DFT results

At the r2SCAN+rVV10 level, a single layer of SnS-type GeSe (at -2% biaxial strain, uniform polarization reversal at fixed lattice, s is the path length over all atoms) (remark: not checked against measurements; the gap closes away from the polar form, so it's sensitive to the k-mesh) shows an energy at s = 0.14 Å relative to the initial state of 27.5 meV per 4-atom cell, an energy at s = 0.36 Å relative to the initial state of 239.9 meV per 4-atom cell, an energy at s = 0.55 Å relative to the initial state of 341.2 meV per 4-atom cell, an energy at s = 0.76 Å relative to the initial state of 253.9 meV per 4-atom cell and an energy at s = 0.98 Å relative to the initial state of 221.2 meV per 4-atom cell.